DFT-PBE run on AuLi7O4 [R-3m, No. 166], at 4 gigapascals (remark: doubtful: the result may have an error that comes from the set-up or the analysis) finished: effective mass of electrons = 1.21 m_e
DFT-PBE run on Li2AuCl3 [P-3m1, No. 164] finished: effective mass of electrons = 0.48 m_e
DFT-PBE run on gallium telluride, two-dimensional crystal, biaxial in-plane strain ε = +1.6% finished: effective mass of electrons = 0.12 m_e
DFT-PBE run on ordered Mg0.6Cd0.4O [Immm, No. 71], +3% (001) biaxial strain finished: effective mass of electrons = 0.24 m_e
DFT-PBEsol run on BTiN2Cl [I-4m2, No. 119] finished: effective mass of electrons = 1.52 m_e
DFT (r2SCAN) run on Hf2ZrSiO8 [P2, No. 3] finished: effective mass of electrons = 0.94 m_e
DFT-PBEsol run on ordered Cd0.25Zn0.75S [P3m1, No. 156], [1-100] axis strained by +2.4%, remaining dimensions unchanged finished: effective mass of electrons = 0.15 m_e
DFT (LDA) run on Hf3SnO8 [Amm2, No. 38] finished: effective mass of electrons = 0.53 m_e
vdW-DF2 run on SnWO5 [Pmn21, No. 31], -3% (001) biaxial strain finished: effective mass of electrons = 0.44 m_e
DFT-PBE run on YAl3O6 [Cm, No. 8], using the ScAl3O6 cell parameters finished: effective mass of electrons = 0.48 m_e
GLLB-SC run on Cs2AgBiCl6 double perovskite [Fm-3m], -3.6% biaxial strain in the (111) plane finished: effective mass of electrons = 0.38 m_e
DFT-PBEsol run on Ba8Sb4OH2 [I4/mmm, No. 139] finished: effective mass of electrons = 0.16 m_e
DFT-PBEsol run on cubic perovskite cesium calcium fluoride [Pm-3m, No. 221] finished: effective mass of electrons = 0.44 m_e
DFT-PBE run on bronze-phase titanium dioxide, under uniaxial strain of -1% in the [010] direction (remark: doubtful) finished: effective mass of electrons = 1.97 m_e [lab value: unstrained TiO2 (anatase, I41/amd): electron mass 1 m_e (approximate)]
MS2 run on ordered In0.25Al0.5Ga0.25P0.25As0.75 [Pm, No. 6] (remark: doubtful) finished: effective mass of electrons = 0.31 m_e
r²SCAN+D3(BJ) run on Li2AgCl3 [Immm, No. 71], (100)-plane biaxial strain: +2.4%, cell clamped out of plane finished: effective mass of electrons = 0.46 m_e